First-principles data

Within HSE06, the V_N–Hf_Si pair in β-silicon nitride [P6_3/m] (N site with 3 Si ligands, mean bond length 1.74 Å, net spin moment 0 μB when the charge is -1 and 1 μB when it is -2, metastable geometry at charge -1) (remark: such barriers missed their lab check, and real ones can be far lower) is found to have a classical capture barrier from the configuration-coordinate curves (electron capture at charge -1) of 0.12 eV and a Marcus capture barrier (electron capture at charge -1) of 0.11 eV.